First-principles data

When Ni$_{3}$Rh (space group Pm$\bar{3}$m) is calculated with DFT-r2SCAN, the density of states within about 0.2 eV of the Fermi level is 1.224 states/eV per atom, the mean Fermi velocity is 3.011 10⁵ m/s, the spin polarisation near the Fermi level is -68.31 % and the largest spin moment on one atom is 0.874 μB.